Calculated properties

With r²SCAN shifted to the HSE06 gap, we obtain for Li$_4$BaCu$_3$F$_{12}$ (#204) a direct absorption onset at α = 10 μm⁻¹ of 7.84 eV, an absorption coefficient at 589 nm from direct transitions of 0.00 per μm and a limiting efficiency of a 0.5-micrometre-thick solar cell based on the direct absorption spectrum of 0.0 %.
Calculations on CaMg3(CO3)4 (R32) with r²SCAN yield a Pugh's ratio B/G of 2.33, a longitudinal sound velocity v$_L$ of 7.73 km s⁻¹, a transverse sound velocity of 4.04 km s⁻¹, an average sound velocity of 4.52 km s⁻¹, a Debye temperature θ$_D$ of 622 K and a minimum lattice thermal conductivity κ$_{min}$ of 1.9 W m⁻¹ K⁻¹.
With r²SCAN, we obtain for CoSbSe (Pmn21) a Co 3d PDOS at E$_F$ (states/eV/Co atom) of 0.19, a Sb 5s PDOS at E$_F$ (states/eV/Sb atom) of 0.016, a Sb 5p PDOS at E$_F$ (states/eV/Sb atom) of 0.041 and a Se 4p PDOS at E$_F$ (states/eV/Se atom) of 0.076.
Calculations on Rb4UBr7 (C2/m) with HSE06 yield a theoretical energy gap of 2.6 eV.
Calculations on ZrNi2Au (I-4m2) with r²SCAN yield an electric field gradient (EFG) V$_{zz}$ at zirconium nuclei of -2.04 ×10²¹ V/m², an asymmetry parameter η of the Zr EFG tensor of 0.00, a magnitude of e²qQ/h at the Zr site of 8.69 MHz and a frequency of the uppermost Zr NQR line of 2.61 MHz.
Calculations on pyrochlore Y2Hf2O7 (Fd-3m) with GW (G₀W₀@r²SCAN) yield a theoretical minimum direct band gap of 5.40 eV, a Z(VBM) of 0.78, a Z factor at the conduction band edge of 0.83, a theoretical band gap including spin-orbit coupling of 5.33 eV and a theoretical smallest direct gap including spin–orbit coupling (SOC) of 5.33 eV.
With r²SCAN, we obtain for Mg6Ag5Bi (Immm) a DOS at E$_F$ of 0.28 per eV per atom.
Calculations on Rb$_2$LiSrCl$_5$ (#36) with HSE06 yield a theoretical minimum direct band gap of 6.48 eV and a theoretical band gap including spin-orbit coupling of 6.45 eV.
With r²SCAN, we obtain for the 119Sn Mössbauer spectrum of MnFe$_3$Sn$_2$(PO$_4$)$_6$ (#146) a mean isomer shift δ with respect to CaSnO$_3$ or SnO$_2$ of -0.02 mm/s.
With r²SCAN, we obtain for Zr$_5$Ru$_4$Zn (#123) a L* of 78, a CIE 1976 a* coordinate of 0.00, a CIELAB b* of 4 and a CIE 1976 a,b chroma of 4.
Calculations on Ba$_3$O$_2$Br$_2$ (#12) with r²SCAN+rVV10 yield an average QTAIM atomic volume of Ba of 28.0 Å³, an average QTAIM atomic volume of O of 19.1 Å³ and an average QTAIM atomic volume of Br of 42.4 Å³.
With r²SCAN, we obtain for MnGaGe (#129) a product of resistivity and electron mean free path along the least favourable axis of 14.4 ×10⁻¹⁶ Ω m².
With r²SCAN+rVV10, we obtain for KPu$_2$Br$_8$ (#2) a μ_0M_s of 0.27 T and a spin polarization P at the Fermi energy of 100 %.
Calculations on Sn3Bi3Sb (P-1) with r²SCAN+rVV10 yield a per-atom electron population of the occupied Sn(5s) states of 1.6, a band center ε_5s − E$_F$ of occupied Sn states of -6.94 eV, a per-atom electron population of the occupied Sn(5p) states of 2.4, a band center ε_5p − E$_F$ of occupied Sn states of -3.04 eV, a per-atom electron population of the occupied Bi(6s) states of 1.8 and a band center ε_6s − E$_F$ of occupied Bi states of -10.88 eV.
With r²SCAN+rVV10, we obtain for AlSiS (#166) an average QTAIM atomic volume of Al of 6.7 Å³, an average QTAIM atomic volume of Si of 23.6 Å³ and an average QTAIM atomic volume of S of 33.9 Å³.
With r²SCAN+rVV10, we obtain for Cs2CuScBr6 (Fm-3m) an electron effective mass for density of states calculations of 17 m0, a conduction-band effective DOS at 300 K of 1.7e+21 cm⁻³, an energy of the next conduction band above the lowest one of 0.00 eV, a valence-band hole effective mass of 1.7 m0, a hole DOS mass m$_{dh}$ of 11 m0 and a valence-band effective DOS at 300 K of 8.8e+20 cm⁻³.